Calculated properties

TASK run on near-interfacial O_i defect in a SiO2/Si3N4 stack, 3.0 Å into the amorphous SiO2 from interface 1, bonded to 2 Si at charge 0, bonded to 2 Si at charge -2 (remark: one site in one model; a metastable level in HSE06; not converged with the cell's size; its depth differs with its charge; the same calculation in HSE06 missed its lab check) finished: (-1/-2) charge transition level above the VBM of amorphous Si3N4 = 1.04 eV